{"compound": "low-density a-InGaZnO₄ model with ρ = 5.53 g·cm⁻³", "system": "O atom (neighbours Ga at 1.82 Å (which has 4 O), Zn at 2.02 Å (5 O), In at 2.08 Å (5 O); 2.38 Å from the defect) at an O vacancy (charge +2; the missing O was bonded to 1 In and 2 Ga; nearest metals In at 2.3 Å, Ga at 2.5 Å, Zn at 2.9 Å, Ga at 3.1 Å and Ga at 3.5 Å), 1 eV broadening, energy scale calibrated to ZnO's measured peak", "method": "r2SCAN with half a core hole", "remark": "such values missed their lab check; a learned potential made the glass", "O K-edge absorption onset at a cross section of 0.25 Mb [eV]": 531.67, "spectral centroid Ec of the oxygen K-edge absorption in the range 528 to 548 eV [eV]": 538.48, "O K-edge XANES peak energy (peak 1 of 2) [eV]": 535.2, "energy position of oxygen K-edge XANES peak 2 of 2 [eV]": 537.3}
{"compound": "gaseous AlH2(NHMe2)", "system": "name: (dimethylamine)dihydridoaluminium", "method": "ωB97M-V//ωB97X-D3(BJ)", "remark": "not checked against measurements", "AEA [eV]": 0.41}
{"compound": "TiN(100) (clean surface)", "system": "reaction [C6H13S]* + Ru(tmm)(CO)3 → [C6H13S]Ru(tmm)(CO)2* + CO (Ru(tmm)(CO)3 = tricarbonyl(trimethylenemethane)ruthenium) at a full inhibitor layer of hexanethiol (bound by HexSH → C6H13S* + ½ H2; 5.6 per nm²), less one molecule per cell,, 1.78 nm² cell", "method": "rev-vdW-DF2//r2SCAN+rVV10", "remark": "not checked against measurements; a higher saddle may lie on the way; an unconfirmed saddle; other bonds change too", "ETS − E(separated reactants) [eV]": 2.79}
{"compound": "gas-phase reaction NbI5 + H2O → NbI4(OH) + HI", "method": "CCSD(T)//PBE0-D3(BJ)", "remark": "not checked against measurements", "298 K reaction enthalpy [kJ/mol]": 2.9}
{"compound": "aqueous cleavage of the Ga-O bond of [Ga(OH)3-OSi(OH)3]⁻ (a cluster model of a silicate of Ga) by F⁻", "system": "3 further explicit waters, etchant at 1 mol/L, a path on which the metal first binds the new group", "method": "PBE0-D3(BJ)/SMD//B3LYP-D4", "remark": "this method missed its lab check; continuum solvation is poor at so high a charge; includes the metal's uptake of water; the metal may hold too few waters; forms with a further bridge, which can be much lower, were left out", "ΔG(separated reactants → reactant complex) at 25 °C [kJ/mol]": 15.1, "ΔG‡(TS1) vs. separated reactants (Ga–F formation, 25 °C) [kJ/mol]": 36.9, "ΔG of the intermediate vs. separated reactants (bond intact, new ligand other than H2O on the metal, 25 °C) [kJ/mol]": 36.8, "Gibbs energy of the Ga–O cleavage transition state (TS2) at 25 °C measured from the reactants at infinite separation [kJ/mol]": 59.1, "ΔG(separated reactants → product complex) at 25 °C [kJ/mol]": 42.4}
{"compound": "otherwise H-covered Si(001)-2×1 with unrebonded SB steps", "system": "reaction GeH3* + H* → GeH2* + H2(g) (elimination from an adsorbed fragment; the group's H leaves with the other site's H) at two neighbouring atoms of a step's edge (Si-GeH3 and Si-H), 4.73 nm² cell", "method": "HSE06-D3(BJ)//r2SCAN+rVV10", "remark": "not checked against measurements; other bonds change too; the path's product lies well above the lowest", "energy change of reaction, final state = separated products [eV]": 2.22, "reaction energy to the adsorbed products, before desorption [eV]": 2.14, "desorption energy of the volatile product [eV]": 0.07}
{"compound": "NiSi (nickel monosilicide)", "space_group": "Pnma", "system": "Cl hopping between interstitial positions, at rest Cl takes a site of Si and pushes that atom out, in the fastest direction, along [010], under 1 bar each of HCl and H2, as if the solution stayed dilute and no compound formed", "method": "r2SCAN + harmonic transition-state theory", "remark": "not checked against measurements; the small cell strains the interstitial, raising its energy; the small cell strains the saddle, raising its energy; one saddle of the network is mostly a move of host atoms, with an assumed prefactor; an unconverged hop may be higher; a lower path may have been missed; reaching this path from the most stable site may cost more", "log₁₀[Φ/(atoms m⁻¹ s⁻¹)] at 100 °C": -81.1, "log₁₀[Φ/(atoms m⁻¹ s⁻¹)] at 400 °C": -37.2, "log₁₀[Φ/(atoms m⁻¹ s⁻¹)] at 800 °C": -16.8}
{"compound": "an isolated pair of neutral Ar and Xe atoms", "system": "lowest electronic state found, relative to the separate atoms", "method": "scalar-relativistic PBE0", "remark": "the same calculation in r2SCAN missed its lab check on noble gases' repulsion below 80 eV", "interatomic potential energy U(r) at r = 1.2 Å [eV]": 94.88, "interatomic potential energy U(r) at r = 1.3 Å [eV]": 67.44, "interatomic potential energy U(r) at r = 1.4 Å [eV]": 48.53, "interatomic potential energy U(r) at r = 1.5 Å [eV]": 35.82, "interatomic potential energy U(r) at r = 1.6 Å [eV]": 26.94, "interatomic potential energy U(r) at r = 1.8 Å [eV]": 15.43}
{"compound": "oxygen interstitial impurity at the Σ75 asymmetric boundary in bcc molybdenum ((3 4̄ 0)/(2 1̄1 10), 52.2° misorientation)", "system": "site ranked 3 of 142 from the most stable by a learned potential, 0.67 solute atoms per nm²", "method": "r²SCAN", "remark": "not checked against measurements", "segregation energy vs. lowest-energy bulk site in Mo (E_seg < 0: bound) [eV]": -2.74}
{"compound": "wurtzite GaN with Sc on 33.3% of the cation sites", "system": "(0001) film at -2% biaxial strain, one quasi-random Ga32Sc16N48 cell, uniform polarization reversal through the layered hexagonal structure", "method": "LDA", "remark": "the same calculation in r2SCAN+rVV10 missed its lab check; real films switch at far lower fields", "intrinsic coercive field from the maximum slope of the switching path, forward [MV/cm]": 33.1, "theoretical intrinsic coercivity from the steepest slope of the polarization-reversal path, backward [MV/cm]": 33.1}
{"compound": "(Al, H) co-doped rutile TiO₂ (1 Ti-site Al and 1 interstitial H in 8 f.u.)", "system": "lowest arrangement found, (110) film at -2% biaxial strain, space group P1, the ideal rutile cell's axes a ≤ b, single domain at 0 K and fixed strain", "method": "r2SCAN+rVV10 with PBEsol's Born charges and ε∞", "remark": "this method missed its lab check; the cell is polar, so this may be a frozen ferroelectric's response; undoped rutile TiO2 comes out much too soft", "average static dielectric constant": 51.8, "static relative permittivity along the film normal": 60.6, "total (electronic + ionic) dielectric constant along a": 46.3, "static relative permittivity along the b axis": 55.0, "static εr along c": 54.0}
{"compound": "the gas-phase ion-pair formation e⁻ + NiF(acac) → Ni(acac)⁺ + F⁻ + e⁻", "system": "acac: acetylacetonato", "method": "B2GP-PLYP-D3(BJ)//ωB97X-D3(BJ)", "remark": "not checked against measurements", "thermochemical threshold at 0 K [eV]": 8.53}
{"compound": "the gas-phase dissociative electron attachment e⁻ + Et2O → CH3CH2OCH2⁻ + CH3", "system": "parent molecule: diethyl ether", "method": "r2SCAN-D4//ωB97X-D3(BJ)", "remark": "not checked against measurements", "thermochemical threshold at 0 K [eV]": 3.59}
{"compound": "GaF₃(011̄2) with a single GaF₃ unit added", "system": "reaction Ga* + 3 F* + 2 Al(CH3)3(g) → GaF(CH3)2(g) + 2 AlF(CH3)2(g) at the added Ga atom (originally bonded to 6 F), 2.01 nm² cell", "method": "ωB97M-V//r2SCAN+rVV10", "remark": "r2SCAN+rVV10 missed its lab check on which materials etch", "overall ΔE per removed atom [eV]": 0.05}
{"compound": "the gas-phase ion-pair formation e⁻ + SbO(OH)2 → SbO(OH)⁺ + OH⁻ + e⁻", "method": "CCSD(T)//ωB97X-D3(BJ)", "remark": "not checked against measurements", "thermochemical threshold at 0 K [eV]": 9.89}
{"compound": "bond scission of adsorbed CH₂CHCHCHCHCHCC that gives CHCHCHCHCHCHCC* and H* on copper (111)", "method": "rev-vdW-DF2", "C–H distance in the transition state, breaking bond [angstrom]": 1.77, "imaginary frequency of the transition state (magnitude, rigid slab) [1/cm]": 1031, "net adsorbate charge at the transition state from Bader analysis [e]": -1.18, "ΔZPE‡ (forward) [eV]": -0.20}
{"compound": "4H-SiC", "space_group": "P63mc", "system": "Rh on Si's site, on the hexagonal site of Si, net spin 0 μB at charge +1 and 1 μB at charge 0", "method": "HSE", "trap level Et − Ev (0/+) [eV]": 1.57, "trap depth Ec − Et (0/+) [eV]": 1.57}
{"compound": "amorphous In-Ga-Zn oxide (In:Ga:Zn = 2:1:2)", "system": "Zn atom (bonded to 4 O; 3.15 Å from the defect) at an O vacancy holding two H (charge +2; as one H on metal and a hydroxyl; the missing O was bonded to 2 In, 1 Ga and 1 Zn; nearest metals Zn at 1.9 Å, In at 2.2 Å, Ga at 2.4 Å, In at 2.6 Å and Zn at 3.2 Å)", "method": "LAK on r2SCAN geometries", "remark": "such values missed their lab check; a learned potential made the glass; the sign means little, as η is near 1", "⁶⁷Zn NMR quadrupolar coupling parameter C_Q [MHz]": -21.7}
{"compound": "Ba/F co-substituted rutile TiO₂ (1 Ti-site Ba and 2 O-site F per 8 f.u.)", "system": "lowest arrangement found, stress-free, space group Imm2, the ideal rutile cell's axes a ≤ b", "method": "LDA", "remark": "the same calculation in PBEsol on the r2SCAN+rVV10 structure missed its lab check; the rutile cell is partly reconstructed", "optical relative permittivity parallel to a": 5.39, "electronic dielectric constant ε∞ along b": 5.39, "ε∞ (E ∥ c)": 5.64}
{"compound": "m-zirconia", "system": "N dopant on an O site adjacent to a Si dopant on a Zr site (N_O–Si_Zr), charge +3, at a 3-fold site of O, C1 symmetry, atom: the defect's N, with 2 O, 1 Si and 1 Zr as neighbours", "method": "r²SCAN", "largest wavenumber from the one-atom partial Hessian (rest of the lattice frozen) [1/cm]": 839, "ν̃_E (intermediate-stiffness axis, all other atoms fixed) [1/cm]": 628, "Einstein wavenumber along the softest principal axis (all other atoms fixed) [1/cm]": 581}
{"compound": "reaction H2* → 2 H* on Si-terminated tetragonal MoSi2(112) precovered with 16.9 Si per nm²", "system": "1.24 nm² cell", "method": "r2SCAN+rVV10//rev-vdW-DF2", "remark": "not checked against measurements; the surface itself rearranges; the layer rearranges into a lower form than its reference; the layer has a lower arrangement that the search missed", "reaction energy relative to isolated adsorbed species, without coadsorbate interactions [eV]": -1.57}
{"compound": "single bismuth atom on free-standing monolayer 1H-MoS₂ with O in place of both S atoms of one column", "method": "RPBE on r2SCAN+rVV10 geometries", "remark": "not checked against measurements; assumes that the spin changes freely", "energy barrier for passing through the monolayer from the landing site [eV]": 7.64}
{"compound": "surface-bound NO on silicon-terminated Mo₃Si(110)", "method": "detailed balance with unit sticking on optB88-vdW//rev-vdW-DF2", "remark": "the same calculation in rev-vdW-DF2 missed its lab check on binding energies", "desorption rate constant at 200 °C, log10(k/s⁻¹)": -7.8, "desorption rate constant at 300 °C, log10(k/s⁻¹)": -3.7, "desorption rate constant at 400 °C, log10(k/s⁻¹)": -0.8}
{"compound": "diamond-cubic Ge", "space_group": "Fd-3m", "system": "interstitial H, net spin 1 μB at charge 0 and 0 μB at charge -1, in a metastable form at charge 0", "method": "HSE06 + one-dimensional multiphonon theory", "remark": "one charge is never the lowest (negative U); from an extrapolated curve; other routes probably dominate; such values missed their lab check badly, and real capture can be far faster", "direct multiphonon electron capture cross-section at 300 K, charge state 0 [cm²]": 2e-23, "direct multiphonon electron capture cross-section at 450 K, charge state 0 [cm²]": 4.8e-21, "direct multiphonon electron capture coefficient at 300 K for the defect in charge state 0 [cm³/s]": 5.1e-16, "Ea of the electron capture cross section around 300 K, defect initially in charge state 0 [eV]": 0.38}